DFT results

crystal, symmetry, system, functional, remark, result, experiment
B2AsSb, R3m, -, PBE, "doubtful: the k-points may have missed a band edge, or a crossing of bands", theoretical widest band gap in the vicinity of the Fermi level 0.909 eV; theoretical energy gap between occupied and unoccupied states 0.909 eV, -
α-diiron trioxide, R-3c, "(0001) surface, 8.8 Å film", LDA, doubtful: it includes the strain energy of another functional's geometry, surface energy per unit area 0.39 J m⁻², Fe2O3 (R-3c): mean surface energy 1.35 J/m² (300 K)
costibite cobalt sulfoantimonide, -, "(100) surface, 7.2 Å film", r²SCAN, -, density of states N(E) averaged over approximately EF ± 0.2 eV 0.603 states/eV per atom, -
Heusler NbRu2Al, -, "V_Nb⁰, 32-atom cell", PBEsol, -, density of states N(E) averaged over approximately EF ± 0.4 eV 0.455 states/eV per atom, -
tetradymite-type Sb2SeTe2, R-3m, "sheet, 1 layer", RPBE+D3(BJ), -, IP 4.87 eV, -
YB4, P4/mbm, "(100) surface, 7.0 Å film", LDA, -, mean nearest-neighbor separation 1.839 Å; film thickness t from the outermost nuclear positions 5.998 Å; shortest interatomic distance 1.602 Å, -
TiNbGe4, Amm2, "V_Nb⁰, 30-atom cell, from the pure elements", PET-OMat-S (machine-learned potential), -, defect formation energy 1.09 eV, -
Be3ZnS2Se2, R3m, "(11-20) surface, 7.2 Å film", PBEsol, -, E_vac − E_CBM 3.50 eV, -
HInO2, Pmn21, "(100) surface, 6.6 Å film", revPBE, doubtful: it includes the strain energy of another functional's geometry, surface energy per unit area 0.96 J m⁻², -
In2Ga2As3N, Pm, -, PBEsol, -, average distance from N to its 4 nearest neighbors 2.139 Å; average distance from As to its 4 nearest neighbors 2.532 Å, -
Pb2MgSeTe2, I4mm, "(110) surface, 12.6 Å film", PBEsol, doubtful: it includes the strain energy of another functional's geometry, surface energy per unit area 0.26 J m⁻², -
Bi4I3Br, Cm, -, MACE-MPA-0+D3(BJ) (machine-learned potential), -, average volume per atom 39.0 Å3/atom, -